Calculated properties

We ran the study of a defect in DD-RSH-CAM (with r²SCAN's lattice and size correction) on a N atom occupying an O lattice site in Sm2Zr2O5SeS (space group I4mm) (remark: 4f levels left out) and found that its EC − ED (DD-RSH-CAM) is 3.10 eV, its EA − E_VBM of the defect (DD-RSH-CAM) is 0.46 eV and its DD-RSH-CAM depth of the defect's deepest level from the nearer band edge is 0.46 eV.

When an interstitial H atom in In2Ga7AlAs10 (space group P1) is calculated with the study of a defect in DD-RSH-CAM (with r²SCAN+rVV10's lattice and size correction), the EC − ED (DD-RSH-CAM) is 0.70 eV, the EA − E_VBM of the defect (DD-RSH-CAM) is 0.80 eV, the DD-RSH-CAM depth of the defect's deepest level from the nearer band edge is 0.70 eV and the DD-RSH-CAM formation energy of H_i⁺ at the VBM referenced to H2 gas is 1.33 eV.

When S vacancy in CsRbPbS3 (space group P-1) is calculated with the study of a defect in DD-RSH-CAM (with r²SCAN's lattice and size correction), the EC − ED (DD-RSH-CAM) is 2.37 eV and the depth of the deepest S vacancy level from the nearest band edge (DD-RSH-CAM) is 1.41 eV.

When an interstitial H atom in MgZnTeSe (space group P3m1) is calculated with the study of a defect in DD-RSH-CAM (with r²SCAN's lattice and size correction), the EC − ED (DD-RSH-CAM) is 1.68 eV, the EA − E_VBM of the defect (DD-RSH-CAM) is 1.10 eV, the DD-RSH-CAM depth of the defect's deepest level from the nearer band edge is 1.10 eV and the DD-RSH-CAM formation energy of H_i⁺ at the VBM referenced to H2 gas is 0.95 eV.